DFT results

Compound	Symmetry	Theory	Remark	Result
TaRu₂Al	P4/mmm, No. 123	PET-MAD-S 1.6 (machine-learned potential)	-	isotropic shear modulus μ (Hill approximation) 119.5 GPa; modulus of elasticity (Hill average) 300.1 GPa; single-crystal elastic constant C11 391.9 GPa; single-crystal elastic constant C12 135.0 GPa; single-crystal elastic constant C13 93.91 GPa; single-crystal elastic constant C33 410.0 GPa
Fe7Co5Pt2	Cmmm	EAM (force field)	doubtful: it relaxed to a cell whose proportions differ from the given one's by over 8%	isotropic shear modulus μ (Hill approximation) 74.06 GPa; modulus of elasticity (Hill average) 199.1 GPa; maximum phonon frequency at Γ (simulation cell) 316.9 cm^-1